Computed values

When the reaction CH3C(CH)(CH3)NH2* + O* → CH3C(C)(CH3)NH2* + OH* on Ru(0001) is calculated with harmonic transition-state theory on rev-vdW-DF2 (remark: this method missed its lab check on barriers), the log10 of the forward rate constant in site⁻¹ s⁻¹ at 200 °C and unit coverages is -0.5, the log10 of the forward rate constant in site⁻¹ s⁻¹ at 300 °C and unit coverages is 1.9, the log10 of the forward rate constant in site⁻¹ s⁻¹ at 400 °C and unit coverages is 3.6 and the log10 of the site-normalized backward rate constant in s⁻¹ at unit coverages, 300 °C is 3.2.

When the dissociation of adsorbed CH3OH into adsorbed CH3O and H on Mo(110) with 1.7 preadsorbed ethylbenzene molecules per nm² (1.75 nm² cell, PhEt: ethylbenzene) is calculated with harmonic transition-state theory on rev-vdW-DF2 (remark: this method missed its lab check on clean surfaces' barriers; the search may have missed a lower arrangement of the layer), the log10 of the forward rate constant in s⁻¹ at 200 °C is 12.6, the log10 of the forward rate constant in s⁻¹ at 300 °C is 12.6, the log10 of the forward rate constant in s⁻¹ at 400 °C is 12.6 and the log10 of the site-normalized backward rate constant in s⁻¹ at unit coverages, 300 °C is -1.3.